Relaxed structures from a DFT study of interstitial C near the interface of Al2O3 on 4H-SiC(0001)

They can include metastable forms and reference structures, such as a clean host or a free molecule. Learned potentials proposed many of the starting structures, and made any amorphous part.

A periodic cell (Al50C76H4O81Si75, charge -2), relaxed in HSE06:
286
Lattice="11.0974 0 0 -0.4268 11.0892 0 0.2194 0.2714 24.2736" pbc="T T T"
C 0.416 8.176 0.048
C 8.124 0.791 0.191
C 4.26 4.437 0.189
C 6.468 6.66 0.213
Si 0.708 10.009 0.213
C 10.328 3.104 0.271
C 7.295 3.731 0.263
C 3.446 7.544 0.323
C 8.651 8.908 0.268
C 5.547 9.619 0.271
C 5.131 1.505 0.36
C 2.2 2.32 0.392
C 1.285 5.268 0.405
C 9.451 5.98 0.448
C 2.516 10.373 0.68
Si 6.451 0.267 0.849
Si 8.605 2.516 0.831
Si 4.731 6.19 0.782
Si 6.872 8.404 0.826
Si 0.462 1.795 0.894
Si 5.582 3.253 0.871
Si 7.72 5.447 0.909
Si 1.711 7.054 0.864
Si 8.966 10.685 0.882
Si 3.439 1.022 1.043
Si 2.62 4.045 1.021
Si 9.912 7.713 0.965
Si 10.704 4.746 1.091
Si 3.899 9.199 1.067
C 1.309 10.566 1.737
C 4.757 6.227 2.735
C 6.489 0.297 2.778
C 0.481 1.825 2.812
C 8.612 2.526 2.768
C 5.62 3.285 2.785
C 7.749 5.483 2.807
C 1.781 6.983 2.791
C 9.923 7.721 2.836
C 6.935 8.433 2.752
C 9.072 10.666 2.778
C 3.548 1.101 2.908
C 2.63 4.024 2.876
C 10.733 4.763 2.922
C 3.95 9.185 2.919
C 1.02 9.887 3.055
Si 1.802 0.58 3.393
Si 9.895 1.312 3.424
Si 6.905 2.034 3.392
Si 6.04 5.003 3.407
Si 3.063 5.758 3.427
Si 8.2 7.212 3.416
Si 5.229 7.939 3.421
Si 7.35 10.165 3.398
Si 3.942 2.802 3.478
Si 0.916 3.515 3.483
Si 9.013 4.242 3.452
Si 0.093 6.497 3.475
Si 2.256 8.663 3.537
Si 10.363 9.445 3.454
Si 4.369 10.926 3.48
C 9.894 1.309 5.331
C 6.902 2.041 5.309
C 9.028 4.256 5.346
C 6.049 5.008 5.316
C 3.068 5.754 5.336
C 8.198 7.22 5.321
C 5.22 7.945 5.33
C 10.327 9.447 5.346
C 7.34 10.17 5.309
C 1.792 0.609 5.362
C 3.931 2.805 5.365
C 0.932 3.528 5.367
C 0.088 6.489 5.364
C 2.234 8.674 5.411
C 4.35 10.917 5.367
Si 6.485 0.314 5.942
Si 8.603 2.53 5.948
Si 5.638 3.285 5.947
Si 7.756 5.499 5.943
Si 6.917 8.448 5.946
Si 0.95 9.954 5.945
Si 9.043 10.672 5.944
Si 3.487 1.071 5.96
Si 0.512 1.797 5.967
Si 2.642 4.026 5.963
Si 10.743 4.758 5.963
Si 4.777 6.235 5.955
Si 1.793 6.967 5.996
Si 9.901 7.725 5.955
Si 3.94 9.183 5.975
C 6.478 0.312 7.832
C 3.496 1.063 7.85
C 8.595 2.535 7.844
C 5.639 3.287 7.84
C 7.76 5.504 7.833
C 4.771 6.235 7.848
C 9.892 7.721 7.838
C 6.903 8.452 7.84
C 0.936 9.923 7.847
C 9.035 10.673 7.836
C 0.499 1.797 7.859
C 2.637 4.02 7.856
C 10.738 4.753 7.854
C 1.783 6.956 7.88
C 3.926 9.188 7.869
Si 5.205 1.555 8.448
Si 8.17 0.804 8.461
Si 2.215 2.29 8.469
Si 10.305 3.018 8.461
Si 7.336 3.794 8.481
Si 4.35 4.509 8.467
Si 1.348 5.234 8.494
Si 9.463 6.003 8.471
Si 6.483 6.725 8.477
Si 3.491 7.464 8.49
Si 0.5 8.198 8.479
Si 8.607 8.947 8.466
Si 5.63 9.681 8.492
Si 2.637 10.429 8.476
Si -0.346 11.149 8.462
C 5.199 1.567 10.319
C 10.288 3.001 10.341
C 9.472 6.016 10.346
C 8.593 8.95 10.344
C 8.144 0.795 10.357
C 2.216 2.294 10.377
C 7.339 3.812 10.403
C 4.346 4.503 10.363
C 1.339 5.215 10.4
C 6.482 6.719 10.362
C 3.477 7.46 10.388
C 0.499 8.18 10.378
C 5.614 9.679 10.4
C 2.63 10.436 10.378
C 10.748 11.13 10.351
Si 0.493 1.777 10.921
Si 8.575 2.513 10.915
Si 5.635 3.278 10.949
Si 9.019 10.666 10.93
Si 6.43 0.322 11.001
Si 3.505 1.075 10.964
Si 2.641 4.014 10.963
Si 10.695 4.735 10.973
Si 4.782 6.234 10.97
Si 1.768 6.935 10.986
Si 9.872 7.737 10.991
Si 6.893 8.436 11.021
Si 3.903 9.189 10.983
Si 0.931 9.898 10.982
Si 7.798 5.559 11.057
H 0.521 1.736 12.396
H 4.756 6.199 12.461
O 6.214 0.427 12.64
O 3.633 1.159 12.636
O 8.446 2.425 12.574
O 5.605 3.184 12.622
O 2.788 4.02 12.641
O 10.548 4.652 12.552
O 1.837 6.884 12.646
O 9.746 7.902 12.644
O 6.915 8.296 12.617
O 3.8 9.296 12.628
O 0.926 9.709 12.627
O 9.074 10.726 12.567
O 7.985 5.724 12.686
Al 4.269 10.869 13.516
Al 4.006 2.881 13.565
Al 8.086 7.415 13.592
Al 6.895 2.281 13.724
Al 9.335 4.062 13.681
Al 2.02 8.486 13.69
Al 10.125 9.409 13.739
Al 9.556 1.021 13.783
Al 2.562 5.409 13.944
O 10.322 2.591 14.151
O 10.456 11.088 14.449
O 7.953 0.996 14.625
O 5.063 1.858 14.633
O 7.706 3.729 14.567
O 2.724 10.116 14.614
O 3.914 4.348 14.748
O 2.899 7.07 14.719
O 8.665 8.866 14.658
O 0.472 8.749 14.774
O 2.006 1.639 14.868
O 1.251 4.544 14.929
Al 1.09 11.001 14.852
Al 0.709 2.791 15.057
O 9.725 5.188 15.066
O 5.17 10.41 15.123
O 7.57 6.792 15.263
Al 7.863 5.095 15.716
Al 6.667 11.157 15.809
Al 0.118 5.494 15.935
Al 3.849 9.579 16.069
Al 4.678 1.355 16.276
Al 8.075 8.348 16.277
Al 4.406 4.356 16.439
Al 2.876 7.155 16.479
O 11.001 2.412 16.638
O 0.996 6.868 16.584
Al 0.384 8.595 16.609
O 0.613 10.617 16.601
O 6.186 4.319 16.712
O 4.548 7.998 16.789
O 6.339 1.348 16.866
O 2.325 8.852 16.874
O 7.355 10 16.926
O 3.48 11.062 17.037
O 9.69 8.419 17.122
O 4.013 2.745 17.186
O 3.234 5.518 17.238
O 8.754 5.04 17.305
Al 0.261 0.915 17.473
Al 6.816 2.893 17.646
O 0.26 4.734 17.574
Al 9.95 3.588 17.684
O 7.182 7.48 17.8
O 8.495 2.546 17.888
Al 1.936 10.425 17.868
O 1.849 1.063 18.324
Al 1.808 5.187 18.334
O 10.083 0.225 18.411
Al 8.46 6.391 18.395
Al 5.395 7.768 18.371
O 0.578 8.937 18.587
Al 3.217 2.118 18.654
Al 7.141 10.277 18.723
Al 9.912 8.857 18.915
O 5.559 9.528 18.98
O 2.259 3.59 19.126
Al 9.125 1.463 19.29
O 10.419 2.833 19.258
O 6.179 3.336 19.326
O 9.713 7.126 19.391
O 2.582 9.991 19.443
O 7.328 0.818 19.482
O 5.489 6.214 19.486
O 4.543 1.116 19.553
O 1.612 6.386 19.626
O 3.734 7.839 19.56
Al 1.956 8.25 19.641
O 8.338 9.377 19.654
O 8.143 5.338 19.789
Al 4.221 10.381 19.783
Al 6.505 4.924 20.021
Al 0.813 3.088 20.06
Al 5.996 1.928 20.418
Al 4.405 6.824 20.803
O 1.297 1.666 20.912
Al 9.325 6.185 20.931
O 9.552 0.945 20.96
O 10.436 9.598 21.121
O 0.639 4.338 21.224
Al 11.242 0.306 21.425
Al 1.454 5.984 21.441
O 4.312 2.619 21.539
O 1.726 8.28 21.473
Al 8.527 9.189 21.466
O 3.379 5.568 21.593
O 4.292 10.195 21.569
O 10.845 6.736 21.73
O 8.19 7.373 21.659
O 7.236 2.253 21.801
O 6.443 5.038 21.83
O 5.598 7.771 21.772
Al 2.783 1.559 21.924
O 7.179 10.274 22.014
O 9.199 4.635 22.07
O 1.761 10.974 22.182
Al 2.748 9.518 22.341
Al 8.438 0.848 22.415
Al -0.019 8.373 22.394
Al 6.799 6.737 22.534
Al 7.645 3.858 22.582
Al 3.884 4.099 22.609
Al 5.593 9.467 22.586
Al 10.832 4.284 22.784
O 10.628 0.802 22.986
O 9.311 9.1 23.148
O 2.584 2.79 23.206
O 3.693 8.329 23.242
O 1.233 5.341 23.26
H 5.328 1.76 23.537
H 9.717 6.283 23.633
C 11.165 0.49 24.245

A periodic cell (Al100C151H8O162Si150, charge +2), relaxed in HSE06:
571
Lattice="10.6706 11.0892 0 -11.5242 11.0892 0 0.2194 0.2714 24.2736" pbc="T T T"
C 0.441 8.223 0.018
C -0.439 11.255 0.071
C -3.356 11.887 0.139
C 7.725 11.884 0.136
C -0.779 3.115 0.203
C -3.809 3.737 0.222
C 4.279 4.454 0.167
C -4.62 6.653 0.219
C -5.516 9.63 0.18
C -4.214 14.842 0.214
C 3.836 15.508 0.172
C -5.042 17.759 0.222
C -0.006 19.313 0.204
C 0.041 0.101 0.292
C -7.682 7.524 0.293
C 3.447 7.575 0.257
C -2.443 8.902 0.251
C 5.547 9.643 0.266
C -8.515 10.495 0.272
C -6.354 12.616 0.316
C -1.205 14.188 0.25
C -2.87 20.014 0.272
C 2.21 2.358 0.358
C 1.292 5.276 0.356
C -1.638 5.996 0.418
C 4.713 12.574 0.352
C 1.779 13.398 0.379
C 0.857 16.328 0.376
C -2.067 17.079 0.434
Si -2.493 2.528 0.786
Si -6.372 6.192 0.764
Si 4.75 6.194 0.752
Si 1.713 7.058 0.798
Si -4.223 8.4 0.8
Si 6.892 8.403 0.825
Si -2.098 10.675 0.832
Si -5.045 11.36 0.805
Si -2.927 13.613 0.8
Si -5.919 14.366 0.841
Si 0.45 1.86 0.863
Si -3.374 5.451 0.898
Si -1.173 7.735 0.94
Si -7.184 9.22 0.905
Si -10.23 9.913 0.886
C 2.448 10.385 0.86
Si 8.99 10.69 0.871
Si 6.057 11.356 0.852
Si 0.023 12.942 0.866
Si 5.163 14.362 0.865
Si -3.793 16.544 0.903
Si 1.262 18.117 0.872
Si 2.634 4.073 0.988
Si -0.388 4.754 1.044
Si -8.039 12.176 0.981
Si 2.2 15.148 1.002
Si -1.617 18.802 0.992
Si 3.987 9.143 1.078
Si 3.063 12.233 1.089
Si -0.824 15.845 1.067
C 1.633 10.146 1.874
C -2.489 2.533 2.724
C -6.359 6.23 2.705
C 4.745 6.238 2.706
C 1.766 7.001 2.743
C -4.187 8.444 2.715
C 6.925 8.44 2.743
C -2.052 10.674 2.74
C -5.052 11.393 2.726
C -2.92 13.616 2.733
C -5.918 14.366 2.749
C 0.494 1.817 2.766
C 2.621 4.037 2.837
C -3.351 5.483 2.784
C -1.172 7.727 2.807
C -7.203 9.215 2.78
C -10.179 9.936 2.777
C 9.026 10.678 2.768
C 6.05 11.399 2.764
C -8.048 12.159 2.826
C 0.07 12.894 2.778
C 5.189 14.376 2.768
C -3.787 16.568 2.793
C 1.322 18.066 2.779
C -1.635 18.805 2.85
C -0.367 4.76 2.877
C 3.957 9.183 2.911
C 0.927 9.953 2.927
C 3.083 12.202 2.918
C 2.195 15.12 2.854
C -0.806 15.844 2.896
Si -1.219 1.313 3.396
Si -2.088 4.244 3.43
Si -5.067 5.017 3.394
Si 3.066 5.752 3.41
Si -2.929 7.212 3.393
Si 5.25 7.921 3.43
Si -5.913 7.956 3.36
Si -8.908 8.703 3.413
Si -3.787 10.169 3.374
Si 7.334 10.168 3.405
Si -6.753 10.919 3.415
Si -9.765 11.658 3.414
Si -1.658 12.404 3.405
Si -4.631 13.123 3.368
Si 6.483 13.136 3.386
Si -7.606 13.885 3.433
Si -2.527 15.332 3.441
Si -5.497 16.085 3.391
Si 2.621 16.866 3.418
Si -3.343 18.295 3.424
Si -1.217 20.54 3.425
Si 0.917 3.517 3.455
Si 0.079 6.484 3.456
Si 2.33 8.573 3.541
Si -0.876 9.429 3.462
Si 4.385 10.931 3.494
Si 1.379 11.84 3.548
Si 3.518 13.938 3.489
Si 0.484 14.633 3.471
Si -0.361 17.583 3.472
C -1.218 1.312 5.296
C 0.922 3.519 5.329
C -2.077 4.256 5.314
C -5.063 5.012 5.289
C 3.054 5.756 5.306
C 0.076 6.486 5.33
C -2.918 7.223 5.285
C 5.203 7.945 5.319
C -5.911 7.957 5.266
C -8.901 8.696 5.304
C -0.786 9.45 5.314
C -3.774 10.173 5.272
C 7.321 10.169 5.3
C -6.763 10.916 5.298
C -9.757 11.654 5.302
C -1.644 12.399 5.3
C -4.635 13.127 5.274
C 6.467 13.133 5.29
C -7.615 13.877 5.314
C 0.494 14.608 5.344
C -2.511 15.342 5.324
C -5.496 16.093 5.29
C 2.625 16.843 5.31
C -0.361 17.571 5.344
C -3.353 18.306 5.313
C -1.216 20.537 5.31
C 2.208 8.692 5.367
C 4.343 10.921 5.356
C 1.348 11.668 5.369
C 3.491 13.893 5.355
Si 0.491 1.791 5.937
Si -2.501 2.534 5.934
Si 2.629 4.017 5.939
Si -0.366 4.747 5.944
Si -3.354 5.497 5.922
Si -6.338 6.243 5.927
Si 4.765 6.229 5.949
Si -1.22 7.71 5.939
Si -4.21 8.45 5.912
Si -7.191 9.189 5.922
Si -10.178 9.928 5.934
Si -2.086 10.681 5.933
Si 9.028 10.675 5.929
Si -5.06 11.404 5.913
Si 6.061 11.41 5.946
Si -8.048 12.146 5.924
Si -2.944 13.624 5.934
Si -5.905 14.367 5.923
Si 5.208 14.381 5.943
Si -3.788 16.584 5.935
Si -1.645 18.81 5.939
Si 1.772 6.95 5.981
Si 6.904 8.448 5.95
Si 3.939 9.188 5.976
Si 0.914 9.929 5.968
Si 3.076 12.166 5.979
Si 0.043 12.902 5.974
Si 2.201 15.124 5.96
Si -0.801 15.847 5.956
Si 1.346 18.067 5.951
C 0.495 1.788 7.816
C 2.628 4.016 7.822
C -0.366 4.75 7.821
C -3.347 5.501 7.8
C 4.758 6.234 7.829
C 1.773 6.961 7.848
C -1.218 7.72 7.806
C -4.213 8.449 7.795
C 6.887 8.452 7.829
C -7.196 9.187 7.812
C 0.921 9.92 7.83
C -2.079 10.673 7.807
C 9.022 10.674 7.811
C -5.066 11.397 7.794
C 6.037 11.402 7.82
C -8.048 12.145 7.803
C 3.052 12.152 7.839
C 0.062 12.882 7.839
C -2.943 13.62 7.818
C 8.16 13.622 7.818
C -5.902 14.371 7.806
C 5.202 14.376 7.821
C 2.198 15.11 7.836
C -0.798 15.838 7.833
C -3.78 16.589 7.812
C 4.333 17.327 7.811
C 1.344 18.052 7.831
C -1.648 18.81 7.812
C 0.495 21.007 7.815
C 3.908 9.189 7.85
Si -0.798 3.013 8.434
Si -1.646 5.997 8.445
Si -4.627 6.723 8.448
Si -2.512 8.943 8.438
Si -3.377 11.892 8.443
Si -6.337 12.64 8.422
Si 4.771 12.648 8.445
Si -9.319 13.375 8.445
Si -7.185 15.594 8.448
Si 3.914 15.603 8.449
Si -0.785 22.235 8.439
Si -3.767 3.793 8.463
Si 1.34 5.23 8.47
Si 3.482 7.461 8.481
Si 0.484 8.189 8.466
Si 8.594 8.947 8.452
Si -5.491 9.674 8.453
Si 5.618 9.682 8.488
Si -8.475 10.425 8.45
Si 2.625 10.429 8.476
Si -0.368 11.148 8.45
Si 7.734 11.894 8.45
Si 1.775 13.387 8.466
Si -1.238 14.109 8.451
Si -4.203 14.88 8.462
Si 0.91 16.331 8.471
Si -2.076 17.092 8.453
Si -5.053 17.812 8.469
Si 3.049 18.553 8.455
Si 0.059 19.282 8.456
C -0.813 2.996 10.307
C -1.632 6.012 10.312
C -4.624 6.715 10.325
C -2.517 8.948 10.309
C 8.583 8.951 10.323
C -0.362 11.129 10.324
C -3.399 11.881 10.334
C 7.706 11.883 10.339
C -6.339 12.652 10.29
C 4.76 12.655 10.309
C -9.315 13.38 10.349
C -1.25 14.086 10.323
C -7.187 15.589 10.337
C 3.912 15.592 10.338
C -2.062 17.104 10.32
C -5.052 17.809 10.347
C 3.037 18.544 10.347
C 0.064 19.264 10.346
C -0.784 22.218 10.319
C 1.334 5.216 10.37
C 3.467 7.461 10.372
C 0.491 8.179 10.351
C -5.503 9.665 10.352
C 5.598 9.678 10.39
C -8.478 10.435 10.351
C 2.617 10.438 10.368
C 1.778 13.385 10.363
C -4.194 14.901 10.372
C 6.909 14.897 10.374
C 0.906 16.306 10.371
Si 0.487 1.774 10.899
Si 2.634 4.011 10.943
Si -0.407 4.731 10.942
Si -7.211 9.177 10.949
Si -2.095 10.664 10.904
Si 9.013 10.666 10.91
Si 0.053 12.865 10.909
Si -2.967 13.603 10.902
Si 8.146 13.601 10.894
Si -5.893 14.365 10.92
Si 5.205 14.371 10.926
Si 2.208 15.108 10.949
Si -0.834 15.826 10.948
Si 4.347 17.325 10.941
Si -3.307 5.555 11.024
Si 4.774 6.23 10.956
Si 1.759 6.932 10.97
Si -1.236 7.732 10.955
Si -4.219 8.431 10.984
Si 6.886 8.436 11.008
Si 3.889 9.188 10.98
Si 0.915 9.898 10.964
Si -5.116 11.392 10.973
Si 5.994 11.409 10.994
Si -8.026 12.164 10.952
Si 3.067 12.169 10.963
Si -3.733 16.647 11.04
Si 1.334 18.023 10.967
Si -1.659 18.823 10.965
Si 0.492 20.981 10.954
H 0.51 1.738 12.373
H 4.746 6.196 12.445
H 0.087 12.809 12.381
H 4.325 17.3 12.431
O -0.542 4.642 12.52
O -2.02 10.73 12.537
O 9.081 10.733 12.541
O -0.958 15.748 12.526
O 2.783 4.019 12.619
O -3.116 5.72 12.649
O 1.832 6.884 12.628
O -1.351 7.897 12.603
O -4.191 8.289 12.579
O 6.915 8.305 12.603
O -7.329 9.265 12.596
O 3.77 9.303 12.628
O 0.903 9.709 12.607
O -5.345 11.441 12.6
O 5.776 11.507 12.634
O -7.887 12.254 12.627
O 3.2 12.257 12.635
O -3.094 13.533 12.56
O 8.031 13.518 12.553
O -5.906 14.286 12.588
O 5.192 14.279 12.596
O 2.368 15.113 12.625
O 1.415 17.97 12.626
O -1.775 18.993 12.616
O 0.472 20.776 12.594
O -3.533 16.818 12.663
Al -3.007 7.402 13.533
Al -6.847 10.828 13.465
Al 4.249 10.884 13.511
Al -7.494 13.993 13.538
Al 3.612 14.002 13.547
Al -3.413 18.523 13.558
Al -1.744 4.044 13.653
Al 2.025 8.484 13.668
Al -0.97 9.418 13.683
Al 6.474 13.371 13.704
Al -2.163 15.16 13.662
Al 1.584 19.571 13.67
Al -1.36 20.517 13.689
Al -1.975 12.115 13.759
Al 9.141 12.106 13.765
Al -4.622 13.445 13.753
Al 2.545 5.398 13.931
Al 2.133 16.5 13.931
O -1.191 13.678 14.115
O -0.77 2.587 14.154
O -0.672 11.078 14.45
O 10.481 11.102 14.414
O -3.383 3.718 14.546
O -2.427 8.86 14.594
O -8.38 10.119 14.586
O 2.709 10.102 14.64
O -3.578 12.102 14.6
O 7.533 12.088 14.611
O -6.388 13.037 14.622
O 4.662 12.97 14.622
O -3.784 14.856 14.584
O -2.826 20.002 14.622
O 3.919 4.374 14.717
O 2.875 7.068 14.717
O 3.507 15.458 14.727
O 2.459 18.158 14.72
O 0.48 8.772 14.753
O 0.047 19.851 14.765
O 1.253 4.509 14.945
Al -10.007 11.011 14.875
Al 1.052 10.973 14.864
O -9.495 12.723 14.902
O 1.546 12.686 14.914
O 0.844 15.619 14.94
O -1.364 5.195 15.031
O -1.754 16.284 15.043
Al 0.708 2.751 15.072
O -5.961 10.461 15.125
Al 0.274 13.869 15.051
O -3.509 6.776 15.222
O 5.123 10.477 15.178
O -3.891 17.916 15.236
Al -3.186 5.079 15.663
Al -3.564 16.235 15.708
Al -4.421 11.158 15.776
Al 6.674 11.181 15.8
Al 0.113 5.449 15.941
Al -0.282 16.568 15.953
Al -7.287 9.604 16.054
Al 3.803 9.583 16.092
Al -2.992 8.323 16.182
Al -6.804 12.437 16.218
Al -3.375 19.478 16.224
Al 4.277 12.41 16.252
Al -7.099 15.448 16.399
Al 3.983 15.442 16.419
Al 2.831 7.116 16.47
Al 2.41 18.243 16.476
O 0.962 6.85 16.567
Al 0.374 8.574 16.559
O -10.52 10.634 16.62
O 0.548 10.583 16.631
O -0.587 13.511 16.62
O 0.543 17.971 16.606
Al -0.063 19.699 16.593
O -0.142 2.32 16.654
O -5.327 15.46 16.735
O -6.575 8.015 16.841
O 4.521 7.972 16.799
O -8.802 8.862 16.825
O 5.765 15.426 16.754
O 2.304 8.828 16.943
O -3.741 9.957 16.872
O 7.344 10.016 16.921
O -5.149 12.441 16.87
O 5.937 12.455 16.9
O -7.637 11.101 17.016
O -1.407 8.359 17.059
O 3.442 11.064 17.09
O -7.483 13.83 17.132
O 3.573 13.817 17.12
O 3.227 5.488 17.238
O -1.824 19.545 17.166
O -2.294 4.916 17.268
O -2.647 16.213 17.301
O 2.816 16.612 17.251
Al -0.265 12.003 17.452
Al 0.243 0.88 17.583
O 0.294 4.661 17.594
Al -4.733 14.022 17.645
O -0.099 15.806 17.607
Al -1.083 3.484 17.738
O -3.828 7.395 17.717
Al 6.404 14.011 17.693
Al -1.534 14.706 17.712
O -4.233 18.565 17.712
Al -9.171 10.392 17.86
Al 1.865 10.435 17.888
O -3.053 13.765 17.987
O 8.077 13.632 18.104
Al -5.481 7.782 18.217
Al 5.621 7.765 18.173
Al -2.607 6.269 18.314
O 1.333 12.171 18.322
Al 1.851 5.069 18.352
O -1.593 11.352 18.38
O -9.679 12.114 18.402
Al 1.425 16.275 18.381
Al -2.863 17.613 18.355
O 0.507 8.896 18.612
O 9.671 11.185 18.589
Al -8.258 13.147 18.57
Al 2.77 13.179 18.555
O 0.15 20.182 18.648
Al -3.861 10.316 18.665
Al 7.041 10.297 18.7
Al -1.236 8.704 18.824
O -5.451 9.457 18.937
O 5.462 9.472 18.888
Al -1.648 20.209 19.002
O 2.34 3.498 19.174
O 1.892 14.644 19.165
O -0.499 2.599 19.271
O -1.364 6.991 19.328
O -8.309 9.892 19.293
Al -2.445 12.627 19.297
O -1.027 13.854 19.252
O -5.354 14.528 19.342
O 5.641 14.479 19.346
O 5.409 6.397 19.439
Al 8.697 12.504 19.427
O -1.715 18.379 19.444
O -5.799 6.447 19.526
O 2.468 10.022 19.512
O -4.197 11.905 19.5
O 4.065 12.202 19.491
O -6.936 12.255 19.494
O 1.7 6.346 19.598
O -2.738 9.307 19.603
O 8.138 9.331 19.637
O 6.873 11.88 19.577
O -3.115 5.367 19.735
Al 1.801 8.205 19.673
Al 4.173 10.379 19.704
Al -6.733 10.453 19.658
O 1.248 17.519 19.665
O -3.348 16.608 19.759
Al -4.992 16.167 19.914
Al 1.335 19.517 19.852
Al -4.778 5.038 19.96
Al 0.983 2.84 20.145
Al 0.477 14.02 20.058
O 3.526 8.15 20.348
Al 5.444 13.043 20.417
Al -5.585 13.118 20.435
O -7.813 8.068 20.712
Al -1.841 6.116 20.866
Al 4.47 6.847 20.915
Al -2.087 17.405 20.929
O -1.987 12.164 21.016
O 0.962 12.539 20.951
O -1.374 20.765 20.996
Al -6.704 6.871 21.086
O -10.036 12.462 21.07
O 0.696 4.198 21.206
O -0.712 9.616 21.151
O 9.116 12.177 21.225
O 0.244 15.307 21.21
Al 1.465 5.901 21.402
Al -2.541 9.173 21.411
Al 8.43 9.192 21.436
O -6.588 10.296 21.431
Al -0.43 11.393 21.388
Al 1.08 16.924 21.421
O 1.454 8.204 21.485
O 4.319 10.35 21.519
Al 10.699 11.336 21.507
O 0.913 20.297 21.513
O 3.423 5.542 21.595
O -2.88 7.362 21.615
O 3.916 13.583 21.575
O -7.105 13.668 21.597
O 2.984 16.517 21.609
O -0.318 6.579 21.716
O -0.484 17.969 21.743
O -3.263 18.486 21.723
O -4.732 5.108 21.798
O 5.676 7.817 21.836
Al 2.891 9.205 21.837
O -4.29 13.414 21.786
O 6.674 13.363 21.814
O -5.069 16.215 21.759
O -5.41 7.86 21.875
O -1.959 4.58 21.98
O -3.8 10.335 21.956
O 7.108 10.293 22.027
Al 2.441 12.486 21.959
O -2.274 15.8 22.037
Al -8.089 9.344 22.061
Al -8.542 12.556 22.125
Al -0.125 8.264 22.389
Al -3.188 12.02 22.365
Al 7.738 11.964 22.391
Al -3.529 3.887 22.524
Al -5.336 9.593 22.48
Al -3.858 15.035 22.514
Al -0.462 19.675 22.507
Al -4.242 6.767 22.556
Al 5.544 9.508 22.579
O 1.907 10.723 22.561
Al 3.485 15.097 22.607
Al -7.585 15.189 22.589
Al -4.658 17.854 22.556
Al -0.301 4.321 22.702
Al -0.685 15.321 22.751
O -0.664 11.855 23.033
O -1.802 9.019 23.138
O -8.322 10.994 23.05
O -2.219 20.254 23.148
O 2.617 2.847 23.181
O 1.231 5.347 23.22
O -7.598 8.071 23.167
O 3.693 8.418 23.193
O -11.156 11.399 23.157
O 2.2 13.765 23.206
O 0.817 16.34 23.24
H 4.877 12.838 23.532
H -6.157 12.882 23.496
H -1.397 6.287 23.601
H -1.789 17.398 23.62
Si 1.135 10.266 24.046
